Simulation summary

- CaLa2Ag2Al7 (R-3m): DFT (r2SCAN) partial DOS of Ca 3d states at EF per eV and Ca atom 0.34, partial DOS of La 5d states at EF per eV and La atom 0.79, partial DOS of La 4f states at EF per eV and La atom 0.079, partial DOS of Ag 4d states at EF per eV and Ag atom 0.043, partial DOS of Al 3p states at EF per eV and Al atom 0.31
- Cu3Au7Al2 (P-1): DFT (r2SCAN) Cu 3d electron count per atom (filled states) 9.8, band center ε_3d − EF of occupied Cu states -2.67 eV, Au 5d electron count per atom (filled states) 9.7, band center ε_5d − EF of occupied Au states -4.99 eV, Al 3p electron count per atom (filled states) 2.5, band center ε_3p − EF of occupied Al states -4.40 eV